Computed values

A Fe atom occupying a Ga lattice site next to a Si atom occupying a Ga lattice site in GaN was studied in HSE06 (remark: shallow levels aren't counted), where its highest stable charge equals 1 e and its lowest stable charge equals 0 e. A (103) slab of LaMnCoGe2 (I-4m2, tetragonal) (terminated by Co over Ge) was studied in r2SCAN, where its work function equals 3.90 eV. Within r²SCAN with HSE06 band edges, a Sr atom occupying an Ag lattice site in chalcopyrite AgGaS2 (I-42d, tetragonal) (Δμ at the growth limit of lowest defect ΔHf) is found to have a formation energy with Fermi level in mid gap of 1.34 eV. A (001) slab of CuSiF6·4H2O (P2_1/c, monoclinic) (terminated by FH2 over FO, from the bulk band edges) was studied in HSE06, where its electron affinity equals 3.19 eV. Within r²SCAN+U, the (10-12) surface of Ba3Cr2WO9 (P63/mmc) (ending in half a plane of Ba over BaO2) is found to have an outer atoms move out from slab middle (Ba) of -0.06 Å. Within r2SCAN, a (101) slab of YRh2GeSi (I4mm, tetragonal) (terminated by Y over Rh and, on the other side, terminated by Rh over Si) is found to have a mean surface energy of 1.87 J/m² and a mean tensile surface stress averaged over directions of 0.8 N/m. A (100) slab of C15 YFe2 (Fd-3m, cubic) (terminated by a half layer of Fe over Y) was studied in r2SCAN, where its work function equals 3.19 eV. Hf on Na's site in Na5Hf2F13 (C2/m) (site 2a at 0 0 0) was studied in HSE06, where its transition level above valence band (+3/+2) equals 5.82 eV, its transition level below conduction band (+3/+2) equals 3.20 eV, its transition level above valence band (+2/+1) equals 6.69 eV, its transition level below conduction band (+2/+1) equals 2.33 eV, its transition level above valence band (+1/0) equals 7.27 eV and its transition level below conduction band (+1/0) equals 1.75 eV.